Simulation summary

compound & space group & system & functional & result \\
\hline
Au2Cu2SnSb & I4mm, #107 & biaxially strained by -2% in the (001) plane & r2SCAN+SOC & electronic DOS in a window of about ±0.2 eV centered on the Fermi energy 0.311 states/eV per atom \\
Pd7In & I4/mmm, #139 & +2% strain applied along the [100] axis & r2SCAN & electronic DOS in a window of about ±0.2 eV centered on the Fermi energy 1.162 states/eV per atom; E_strain 1.100 meV atom⁻¹; σ_uniaxial (tensile > 0) 1.192 GPa \\
CaAuAl & P4/nmm, #129 & - & HSE06 & electronic DOS in a window of about ±0.2 eV centered on the Fermi energy 0.383 states/eV per atom \\
GeSi8C & R3m, #160 & biaxially strained by +1.5% in the (10-10) plane & TM & electronic DOS in a window of about ±0.2 eV centered on the Fermi energy 0.069 states/eV per atom \\
Ta3Nb4 & I4/mmm, #139 & - & MS-B86bl & electronic DOS in a window of about ±0.2 eV centered on the Fermi energy 1.466 states/eV per atom \\
Zr6PtSb2 & P-62m, #189 & biaxially strained by +3.6% in the (11-20) plane & r2SCAN & electronic DOS in a window of about ±0.2 eV centered on the Fermi energy 0.719 states/eV per atom; E_strain 33.85 meV atom⁻¹; average in-plane stress (σxx + σyy)/2 (tensile > 0) 6.413 GPa \\
VPd2Zn & P4/mmm, #123 & - & WC & electronic DOS in a window of about ±0.2 eV centered on the Fermi energy 0.599 states/eV per atom; average band velocity magnitude at EF 4.179 10⁵ m/s \\
ordered Hf0.5Ti0.5Au & P4mm, #99 & - & r2SCAN+SOC & electronic DOS in a window of about ±0.2 eV centered on the Fermi energy 0.492 states/eV per atom; average band velocity magnitude at EF 4.490 10⁵ m/s \\
Nb4Pt & Fmmm & - & r2SCAN+rVV10 & electronic DOS in a window of about ±0.2 eV centered on the Fermi energy 1.019 states/eV per atom \\
TiInSn & Cmcm, #63 & - & PBEsol & electronic DOS in a window of about ±0.2 eV centered on the Fermi energy 0.615 states/eV per atom; G_VRH 51.00 GPa; polycrystalline Young's modulus (Hill) 129.1 GPa; Poisson's ratio (Hill) 0.265; isotropic aggregate VP 4.552 km/s; polycrystalline shear wave velocity 2.572 km/s \\
Sr2CuZnO4 & P4/mmm, #123 & - & PBEsol & electronic DOS in a window of about ±0.2 eV centered on the Fermi energy 0.084 states/eV per atom \\
MgCdPt2In2 & P-4m2, #115 & +2% biaxial strain in (001), no Poisson relaxation & LDA & electronic DOS in a window of about ±0.2 eV centered on the Fermi energy 0.419 states/eV per atom \\